## V4MoMn5 [P4/mmm]
r²SCAN results
theoretical VBM–CBM gap: 0.00 eV